Calculated properties

[r2SCAN+U] FeF3 (space group Cmcm): largest atom-resolved magnetic moment = 3.88 μ_B, saturation magnetization = 0.00 T, E(lowest non-FM order) − E(FM) = -84 meV per magnetic atom [lab value: FeF3 (R-3c): saturation magnetisation 0.004 T (300 K, weak ferromagnetic moment); FeF3 (pyrochlore, Fd-3m): ordered moment 3.32 μB (for Fe, neutron diffraction)]
[r2SCAN+rVV10] Tl2TeO6 (space group P212121): bulk modulus = 137 GPa
[r2SCAN+U] VZn3O5 (space group C2) (remark: the magnetic order is undecided): largest atom-resolved magnetic moment = 0.81 μ_B, saturation magnetization = 0.12 T, E(lowest non-FM order) − E(FM) = 0.0 meV per magnetic atom
[r2SCAN+rVV10] BaSi2 (space group P4332): shear modulus μ = 39 GPa, Young's modulus of elasticity = 96 GPa
[r2SCAN meta-GGA] Al2NiMn (space group P4/mmm): shear modulus μ = 77 GPa, Young's modulus of elasticity = 188 GPa
[r2SCAN meta-GGA] Cd2HgO3 (space group R-3m): ΔEf = -0.98 eV per atom
[r2SCAN meta-GGA] Al3O5 (space group P-1): magnetic moment per atom = 0.00 Bohr magnetons per atom
[r2SCAN+U] V2Cu5O10 (space group P2_1/c): ΔEf = -1.44 eV per atom
[r2SCAN meta-GGA] Ca2VMoN4 (space group P63/mmc), (10-12) surface: surface formation energy = 1.57 J/m2
[r2SCAN+rVV10] YBO3 (space group R-3c): ΔEf = -3.39 eV per atom
[r2SCAN+rVV10] PtTaTe3 (space group R-3m): crystal density = 9.74 g/cm³, decomposition energy (negative if stable) = 112 meV/atom, E_coh = 4.75 eV per atom, density of states at the Fermi level = 0.55 per eV per atom
[r2SCAN meta-GGA] InCuCo2MnSi (space group R3m): crystal density = 7.85 g/cm³, decomposition energy (negative if stable) = 135 meV/atom, E_coh = 4.15 eV per atom, density of states at the Fermi level = 0.35 per eV per atom
[r2SCAN meta-GGA] Cu2Ge2O5 (space group P-1): magnetic moment per atom = 0.00 Bohr magnetons per atom
[DFT (PBEsol)] Ni2CuCa3N3 (space group Cccm), (011)-oriented surface: surface formation energy = 1.43 J/m2
[r2SCAN+rVV10] CoMgTe3 (space group P4/mmm): magnetic moment per atom = 0.31 Bohr magnetons per atom
[HSE06 hybrid DFT] ScNi2ErO5 (space group P-1) (remark: 4f moments left out): largest atom-resolved magnetic moment = 1.69 μ_B, saturation magnetization = 0.00 T, E(lowest non-FM order) − E(FM) = -45 meV per magnetic atom